Simulation summary

Si2N2O (Cmc21), vacancy of N, net spin 0 μB at charge +3 and 1 μB at charge +2 by r²SCAN (remark: the same atoms are lower as another defect; one charge is never the lowest (negative U); one vibration describes it poorly; from an extrapolated curve; such barriers missed their lab check, and real ones can be far lower) -> ΔE_b for e⁻ capture (Marcus), initial charge state +3 1.19 eV, Marcus activation energy for hole capture by the defect in charge state +2 0.55 eV